Simulation summary

When Sn on Hf's site next to a vacancy of O in monoclinic HfO2 in P21/c (on the O site with 3 Hf neighbours at a mean 2.08 Å, net spin 0 μB at charge +2 and 1 μB at charge +1, in a metastable form at charge +2) is calculated with HISS (remark: one charge is never the lowest (negative U); the host also self-traps holes; such values missed their lab check), the free-to-bound emission linewidth at 0 K (hole capture in charge state +1) is 0.57 eV.